Calculated properties

Compound & Symmetry & expt. & Method & Remark & E$_{form}$ [eV/atom] \\
\hline
Hg2OTe & Cm & - & MACE-MPA-0 (machine-learned potential) & - & -0.22 \\
SbSeO & I4/mmm & - & SevenNet-0 (machine-learned potential) & - & -0.72 \\
Hf$_{3}$ZrCN$_{3}$ & P3m1 & - & r2SCAN & - & -1.64 \\
NbV2C & Cmcm & - & r2SCAN+SOC & - & -0.45 \\
LaYAl2 & P4/mmm & - & PBEsol & - & -0.39 \\
Sc$_{6}$BiAs$_{2}$Se$_{3}$ & C2/m & - & r2SCAN+SOC & - & -1.60 \\
PbLaNaSeTe$_{2}$ & Cmcm & - & LDA & - & -0.94 \\
ZrMo$_{3}$CN$_{3}$ & Amm2 & - & r2SCAN & - & -0.54 \\
ZrWGeSi$_{3}$ & P4mm & - & PBEsol & - & -0.38 \\
chalcopyrite zinc silicon phosphide & I$\bar{4}$2d & formation enthalpy -123.9 kJ/mol & rMS-RPBEl & - & -0.30 \\
Ca$_{2}$HfVN$_{4}$ & P2/m & - & r2SCAN & doubtful: a missing or small moment may come from starting with too little spin, or none & -1.43 \\
CuGeAsSe & R3m & - & r2SCAN & - & -0.20 \\